DFT results

Crystal  Symmetry  Method  Remark  Enthalpy of formation [eV atom⁻¹]
Sn6AuPt  R-3, no. 148  LDA  doubtful: it includes the strain energy of another functional's geometry  -0.19